First-principles data

compound, system, functional, remark, solute segregation energy from its most stable site in bulk Ru to the most favourable segregation site (negative for exothermic segregation) [eV]
Zn at the (11-23)[1-100] symmetric tilt boundary in hexagonal close-packed Ru, solute coverage of 1.21 nm⁻², DFT (r2SCAN), this method missed its lab check, -0.92